Simulation summary

When AuLa2LiO2Te2 [P-4m2] ((001) plane strained biaxially by +1.5%, remaining dimensions unchanged) is calculated with DFT-r2SCAN, the elastic strain energy is 5.086 meV/atom and the average in-plane stress (tensile positive) is 2.409 GPa.